Compound, System, Theory, Remark, Vertical level above valence band of monolayer MoS2 (charge -1 to -2) [eV], Relaxation energy after the vertical transition (charge -1 to -2) [eV], Vertical level above valence band of monolayer MoS2 (charge -2 to -1) [eV], Relaxation energy after the vertical transition (charge -2 to -1) [eV], Mass-weighted displacement ΔQ between the charge states (-1/-2) [amu^½ Å]
Hf_Mo near the amorphous HfO2/MoS2 monolayer heterointerface, "3.0 Å into monolayer MoS2 from interface 2, site bonded to 6 S", HSE06+D3(BJ), one site in one model, 1.38, 0.21, 1.00, 0.16, 1.3